Simulation summary

Task: estimate the LDA result for ordered ZnS0.6Se0.4(100) surface in C2 (8.6 Å film).
Answer: conduction band minimum below the vacuum level 4.28 eV

Task: estimate the GGA-PBEsol result for monoclinic Ga2S3(010) surface (12.8 Å film).
Answer: conduction band minimum below the vacuum level 4.25 eV

Task: estimate the LDA result for a free-standing 2D crystal of 4H-CdI2 in P63mc (1 layer).
Answer: conduction band minimum below the vacuum level 4.03 eV

Task: estimate the HSE06 result for a free-standing 2D crystal of BiSbSe2Te in R3m (2 layers) (remark: doubtful: the run may have ended in a false, metastable or unconverged electronic or spin state).
Answer: conduction band minimum below the vacuum level 4.63 eV

Q: What does r2SCAN+D3(BJ) give for a sheet of WMoO4 in Cm (5 layers)?
A: The conduction band minimum below the vacuum level is 5.50 eV.

Q: What does GGA-PBEsol give for Sc2O3(100) surface in C2/m (16.9 Å film)?
A: The conduction band minimum below the vacuum level is 2.80 eV.

Task: estimate the rSCAN result for rock-salt LiF(110) surface (12.9 Å film).
Answer: conduction band minimum below the vacuum level 0.71 eV
In the lab, LiF (Fm-3m) shows an electron affinity of 1 eV (nanostructure, 15 nm nanocrystalline film on Si(001), not epitaxial, (e).

Q: What does GGA-PBEsol give for a free-standing 2D crystal of NiCoBr4 in C2/m (2 layers)?
A: The conduction band minimum below the vacuum level is 5.74 eV.